r²SCAN predicts that PtCuZn₄ [C2/m, #12] has a field gradient Vzz (Pt) of 9.42 ×10²¹ V/m² and a field gradient's asymmetry (Pt) of 0.58.
r²SCAN gives Y7Ir2Te2 [Imm2] a field gradient Vzz (Ir) of 27.6 ×10²¹ V/m², a field gradient's asymmetry (Ir) of 0.45, a quadrupole coupling size (Ir) of 544 MHz and a highest NQR line (Ir) of 281 MHz.